DFT results

Ti6Si2BC (space group C2/m) (+2% biaxial strain in the (001) plane, other dimensions held) was studied in MACE-MPA-0 (machine-learned potential), where its strain energy per atom equals 11.64 meV per atom and its avg. in-plane stress (+ = tension) equals 6.574 GPa.

WPd8 (space group I4/mmm, no. 139) was studied in DFT (PBEsol), where its bulk elastic modulus equals 223 GPa.